1. Al3FeSc4 (space group No. 123), (001) in-plane biaxial strain of +0.8%: OFR2 volume 18.0 Å³ per atom